At the r²SCAN-D4//ωB97X-D3(BJ) level, the product complex for the gas-phase ligand-exchange reaction AlF₃ + Ga(CH₃)₃ → Al(CH₃)F₂ + Ga(CH₃)₂F (S = 0) (remark: not checked against measurements) shows an enthalpy at 298 K relative to the separated reactants of -168.6 kJ/mol.
According to PBE0-D3(BJ)//ωB97X-D3(BJ), the product complex for the gas-phase ligand-exchange reaction PtF₆ + BCl₃ → PtClF₅ + BCl₂F (2S+1 = 3) (remark: not checked against measurements; strong spin-orbit coupling is left out) has an enthalpy at 298 K relative to the separated reactants of -224.4 kJ/mol.